{"formula": "CsSb2Se4", "sg": "P-1", "case": "+3% biaxial strain in (001), no Poisson relaxation", "xc": "PBE+D3(BJ)", "hole mass (harmonic mean over directions) [m_e]": 0.829, "energy relative to the unstrained cell [meV/atom]": 10.09, "mean in-plane stress, positive in tension [GPa]": 1.581}
{"formula": "SiSn", "sg": "F-43m", "xc": "revPBE", "remark": "doubtful: the gap is so narrow that the bands may be inverted", "hole mass (harmonic mean over directions) [m_e]": 0.039}
{"formula": "BaSrZr2O6", "sg": "Amm2", "case": "-0.75% strain applied along the [010] axis", "xc": "LDA", "hole mass (harmonic mean over directions) [m_e]": 1.270}
{"formula": "ilmenite-type MgGeO3", "sg": "R-3", "xc": "PBE", "hole mass (harmonic mean over directions) [m_e]": 2.034}
{"formula": "MgZnCl4", "sg": "C2/m", "xc": "PBE+D3(BJ)", "remark": "doubtful", "hole mass (harmonic mean over directions) [m_e]": 1.356}
{"formula": "Ba2ZrTiO6", "sg": "Fm-3m", "case": "+0.5% equibiaxial strain in (001)", "xc": "PBEsol", "remark": "doubtful", "hole mass (harmonic mean over directions) [m_e]": 1.208}
{"formula": "half-Heusler ZrCoBi", "case": "+4.5% biaxial strain in (110), no Poisson relaxation", "xc": "r2SCAN", "hole mass (harmonic mean over directions) [m_e]": 0.347, "energy relative to the unstrained cell [meV/atom]": 65.59, "mean in-plane stress, positive in tension [GPa]": 10.65}
{"formula": "Y2HfSiO7", "sg": "Cm", "xc": "PBEsol", "remark": "doubtful", "hole mass (harmonic mean over directions) [m_e]": 1.640}